Calculated properties

formula; system; theory; remark; result
unsupported 6-cation-layer slab model of the rutile (P42/mnm) TiO2 (110) surface; 2×1 cell, bare faces, 2 gallium in place of titanium and 1 oxygen vacancy per 38 Å² cell, dopants in the first cation layer from the surface; r2SCAN+rVV10; "not checked against measurements; the k-mesh can miss a band edge"; "ionization energy (IE) on the side nearer the dopant atoms 7.29 eV; IE (face away from the dopants) 7.63 eV; electron affinity of the surface near the dopants 4.94 eV; χ (surface far from the dopants) 5.28 eV; calculated VBM–CBM gap (counting any surface states) 2.4 eV"
a free-standing (111) film of 5 cation layers cut from cubic (fluorite, Fm-3m) CeO2; in-plane lattice relaxed, with areas as cut, bare; one-shot HSE06 on r2SCAN+rVV10 orbitals and geometries; "this method missed its lab check; the k-mesh can miss a band edge"; depth of the bulk valence band maximum below the average of the two surface vacuum levels 7.28 eV
free-standing (101) slab of tetragonal (P42/nmc) ZrO2 with 6 cation layers; indexed to lattice parameters 3.6, 3.6 and 5.2 Å, clean slab, each 45 Å² surface cell containing 1 O vacancy and 2 Nd on second-cation-layer Zr sites; r2SCAN+rVV10; "not checked against measurements; the k-mesh can miss a band edge; 4f levels left out"; "ionization energy (IE) on the side nearer the dopant atoms 5.95 eV; IE (face away from the dopants) 7.16 eV; electron affinity of the surface near the dopants 2.05 eV; χ (surface far from the dopants) 3.26 eV; calculated VBM–CBM gap (counting any surface states) 3.9 eV"
free-standing (100) slab of tetragonal (P42/nmc) ZrO2 with 8 cation layers; orientation given for a 3.6 × 3.6 × 5.2 Å bulk cell, each surface carrying 1 adsorbed NH3 per 37 Å²; one-shot HSE06 on r2SCAN+rVV10 orbitals and geometries; "this method missed its lab check; it may have no barrier to the lower form; sensitive to the arrangement of H; only metastable; the k-mesh can miss a band edge"; depth of the bulk valence band maximum below the average of the two surface vacuum levels 7.04 eV
slab model of the antipolar orthorhombic Pbca HfO2 (210) surface (free-standing, 8 cation layers); orientation given for a 10.0 × 5.2 × 5.0 Å bulk cell, each surface carrying 3 adsorbed H2O per 73 Å²; r2SCAN+rVV10; "not checked against measurements; sensitive to the arrangement of H; the k-mesh can miss a band edge"; "IP (average of both sides) 6.30 eV; χ (mean of both faces) 1.79 eV; calculated VBM–CBM gap (counting any surface states) 4.5 eV"
free-standing (101) slab of tetragonal (P42/nmc) Hf0.5Zr0.5O2 with 6 cation layers; 3.6 × 3.6 × 5.2 Å cell for indexing, Hf and Zr alternating by plane, bare, 1 Zn replacing Hf and 1 V_O per 45 Å² cell, dopants in the middle layers of the film; one-shot HSE06 on r2SCAN+rVV10 orbitals and geometries; "not checked against measurements; the doped film is only metastable; the k-mesh can miss a band edge"; "ionization energy of the surface with the higher vacuum level 7.90 eV; depth of the valence band maximum below the lower of the two surface vacuum levels 7.65 eV; electron affinity E_ea of the termination with the higher vacuum energy 2.33 eV; electron affinity (EA) on the lower-vacuum-level side 2.08 eV; calculated VBM–CBM gap (counting any surface states) 5.6 eV"
a free-standing (001) film of 2 cation layers cut from α-PbO2-type (Pbcn) TiO2; indexed on a 4.5 × 5.5 × 4.9 Å cell, bare; one-shot HSE06 on r2SCAN+rVV10 orbitals and geometries; "not checked against measurements; the film left that phase as it relaxed, and what it became depends on the search; the k-mesh can miss a band edge"; IP (average of both sides) 9.68 eV
substrate-free film of 6 cation layers cut parallel to (10-10) from a wurtzite-type AlN crystal (P63mc); 3×2 lateral cell (92 Å²), no adsorbates, 1 substitutional Ga at Al sites, dopants in cation layer 1 from the surface; r2SCAN+rVV10; "not checked against measurements; the k-mesh can miss a band edge"; "ionization energy (IE) on the side nearer the dopant atoms 5.87 eV; IE (face away from the dopants) 5.83 eV; electron affinity of the surface near the dopants 2.75 eV; χ (surface far from the dopants) 2.70 eV; calculated VBM–CBM gap (counting any surface states) 3.1 eV"
7-cation-layer α-Al2O3(0001) slab (corundum, R-3c) in vacuum; (hkl) relative to a 4.8 Å × 4.8 Å × 13.0 Å cell, 2 × 2 in-plane supercell, adsorbate-free, 2 Mg on Al sites with 1 V_O per 78 Å² cell, dopants one cation layer below the surface; r2SCAN+rVV10; "not checked against measurements; the k-mesh can miss a band edge"; "ionization energy (IE) on the side nearer the dopant atoms 6.54 eV; IE (face away from the dopants) 6.65 eV; electron affinity of the surface near the dopants 2.10 eV; χ (surface far from the dopants) 2.22 eV; calculated VBM–CBM gap (counting any surface states) 4.4 eV"
anatase TiO2 (101) (bulk I41/amd, free-standing slab, 6 cation layers); 2×1, bare, 1 Si for Ti per cell (39 Å²), dopants in the cation layer just beneath the outermost one; one-shot HSE06 on r2SCAN+rVV10 orbitals and geometries; "not checked against measurements; the k-mesh can miss a band edge"; "ionization energy (IE) on the side nearer the dopant atoms 8.37 eV; IE (face away from the dopants) 8.38 eV"